DFT results

bare (100) face of TiN, C atom (bonded to 3 H and C; 2.8 Å above the adsorbate-free surface's top heavy atom; one of 2 alike) of intact adsorbed tBuCOOH, adsorbed at an areal density of 0.86/nm² by PBEsol ΔSCF on r2SCAN+rVV10 geometries (remark: not checked against measurements; at best metastable, as a reacted form is lower; the hole is probably overscreened in this small cell) → core-level C 1s binding-energy shift (relative to C bonded to 3 H and C in gaseous tBuCOOH, a mean over 3 such atoms, after adding the adsorbate-free surface's work function) -2.00 eV
bare cubic TaN(100), distorted, C atom (bonded to 2 F and C, and to Ta of the surface; C-F 1.38 to 1.42 Å, C-C 1.53 Å, C-surface Ta 2.27 Å) of intact adsorbed hexafluorobutadiene, coverage 0.65 per nm² by RPBE ΔSCF on r2SCAN+rVV10 geometries (remark: not checked against measurements; the thin slab distorts; the surface is metastable, as it has a lower form; the slab is probably too thin, so it may be 0.4 eV off; at best metastable, as a reacted form is lower) → core-level C 1s binding-energy shift (relative to C bonded to 2 F and C in gaseous C4F6, after adding the adsorbate-free surface's work function) -4.47 eV